When S at the coincidence interface of Cu(111) with two sheets of 2H-MoS2 (one solute atom per 1.04 nm², matched at 19:12 surface cells, rotated by 6.6°, MoS2 strained by -0.2% and -0.2%) is calculated with rev-vdW-DF2 (remark: not checked against measurements; an idealized interface, with no sites tried inside the MoS2), the min E_seg vs. substitutional solute in bulk Cu (E_seg < 0: segregation favored) is -0.88 eV.
We ran r2SCAN meta-GGA on P impurity at the Σ9 (114)[1-10] symmetric tilt grain boundary in face-centered cubic Cu (substituting on the most compressed Cu site, one solute atom per 1.08 nm²) (remark: this method missed its lab check) and found that its solute binding energy relative to a substitutional site in bulk Cu, negative if bound is -0.25 eV.
When gallium at the coincidence-lattice interface of copper (111) with the nitrogen-terminated (111) face of TiN (substituting for Cu 0.8 Å from the interface plane, one solute atom per 0.66 nm², matched at 4:3 surface cells, rotated by 30°, TiN strained by -2.4% and -2.4%) is calculated with r2SCAN meta-GGA (remark: not checked against measurements; an idealized interface, with no sites tried inside the TiN), the solute binding energy relative to a substitutional site in bulk Cu, negative if bound is 0.27 eV.
When Ti at the coincidence interface of Cu(111) with Al-terminated wurtzite AlN(0001) (substituting on the most open Cu site, one solute atom per 0.72 nm², matched at 13:9 surface cells, rotated by 13.9°, AlN strained by -2.2% and -2.2%) is calculated with r2SCAN meta-GGA (remark: not checked against measurements; an idealized interface, with no sites tried inside the AlN), the solute binding energy relative to a substitutional site in bulk Cu, negative if bound is 0.06 eV.